dangling bond on twofold Si-coordinated N with F added near the Si3N4/Si(001) interface, 1.4 Å into the amorphous Si3N4 from interface 2 by HSE06 hybrid DFT (remark: one site in one model; the site was built around H, so may be tight; a lower structure may be missing; not checked against measurements) -> defect passivation energy with chemical potentials set by F2 molecules (Fermi energy at Si midgap, negative if exothermic) -0.88 eV, energy of passivation by HF with elimination of 1/2 H2 (E_F midway between the Si VBM and CBM, negative if exothermic) 2.02 eV
F-decorated dangling bond on an N atom bonded to two Ga and one Al near the interface between Al2O3 and the Al0.25Ga0.75N(0001) substrate, 1.3 Å into the Al0.25Ga0.75N from interface 2, the N face, (000-1), of Al0.25Ga0.75N against Al2O3 by r2SCAN meta-GGA (remark: one site in one model; the site was built around H, so may be tight; a lower structure may be missing; the passivant doesn't stay bonded at the defect; the defect moves or rebonds away from this site; not checked against measurements) -> passivation reaction energy E_r (products minus reactants) using F2 molecules as the reference, with the Fermi level halfway between the Al0.25Ga0.75N band edges -2.06 eV, passivation reaction energy (negative if exothermic) from HF, releasing 1/2 H2, Fermi level at mid-gap of Al0.25Ga0.75N 0.76 eV
Si_2Ge≡Ge• dangling bond with added F, near the SiO2/relaxed Si0.5Ge0.5(001) interface, 0.5 Å into the Si0.5Ge0.5 from interface 2 by r2SCAN meta-GGA (remark: one site in one model; the site was built around H, so may be tight; a lower structure may be missing; not checked against measurements) -> passivation reaction energy E_r (products minus reactants) using F2 molecules as the reference, with the Fermi level halfway between the Si0.5Ge0.5 band edges -3.73 eV, passivation reaction energy (negative if exothermic) from HF, releasing 1/2 H2, Fermi level at mid-gap of Si0.5Ge0.5 -0.91 eV